First-principles data

Fe₂RuCr [P4/mmm] was studied in AM05+SOC (remark: doubtful), where its net magnetic moment μ equals 0.39 μB/atom.
Within DFT-PBEsol, LiMnAsO [Pmma] is found to have a net magnetic moment μ of 0.00 μB/atom.
Within DFT (LDA), SnAg₂SrSe₄ [I4̄2m] is found to have a volume per atom of 25.3 Å3/atom.
Zn₆TiY₅ [Immm] was studied in DFT-PBEsol, where its density of electronic states g(E) within roughly 0.4 eV on either side of the Fermi level equals 0.894 states/eV per atom.